Calculated properties

| Formula | Symmetry | Case | Functional | Calculated largest energy gap near the Fermi level [eV] | Calculated electronic gap between occupied and empty levels [eV] |
|---|---|---|---|---|---|
| BaGa2Se2Te2 | Cccm | neutral Te vacancy, 42-atom cell | HSE06 hybrid DFT | 1.817 | 1.817 |